[HSEsol] rhombohedral BiLiSn3Te5 (R3m), (11-20) face, 4.4 Å thick: electron affinity = 3.6 eV
[GGA-PBEsol] orthorhombic FeMoTi (Imma): density of states within about 0.4 eV of the Fermi level = 1.154 states/eV per atom